At the r2SCAN on HSE06 geometries level, the B_{C}–Cᵢ complex in 4H-SiC (4H polytype, charge 0, spin 1/2, on the quasi-cubic site of C, about Cs symmetry, nucleus: C with 1 B at 1.39 Å and 2 Si at 1.77 Å, with the most spin) (remark: this charge is never the stable one; in a test radical the isotropic part was over 25% off the all-electron value) shows an isotropic ¹³C hyperfine coupling a of 93.1 MHz and an axial ¹³C hyperfine coupling b (A∥ = a + 2b) of 46.2 MHz.
According to DD-PBE0 on HSE06 geometries, the Cᵢ–Hᵢ complex in cubic C [No. 227] (charge 0, spin 1/2, about Cs symmetry, nucleus: C with 1 H at 1.01 Å and 3 C at 1.32 to 1.44 Å, part of the defect, 1.32 Å from the atom with the most spin) has an isotropic ¹³C hyperfine coupling a of -25.4 MHz, an axial ¹³C hyperfine coupling b (A∥ = a + 2b) of -2.40 MHz and a net spin on the atom (in its Voronoi cell) of 0.003 electrons.
At the PBEsol on HSE06 geometries level, the C_{O}–Sn_{Si} complex in alpha-quartz SiO₂ [No. 154] (charge +1, spin 1/2, about C1 symmetry, nucleus: C with 2 O at 1.36 to 1.42 Å and 1 Si at 1.97 Å, part of the defect and with the most spin) (remark: this charge is never the stable one) shows an isotropic ¹³C hyperfine coupling a of 147 MHz, an axial ¹³C hyperfine coupling b (A∥ = a + 2b) of 70.4 MHz and a net spin on the atom (in its Voronoi cell) of 0.664 electrons.